Simulation summary

A (13-1)-oriented surface of Al12Sc11TlN24 (Pm) was studied in r²SCAN, where its specific surface energy equals 1.70 J/m^2.